First-principles data

Calculations on Ba2IrO4 (I4/mmm) with optB88-vdW yield a DOS within ~0.2 eV of EF of 0.470 states/eV per atom.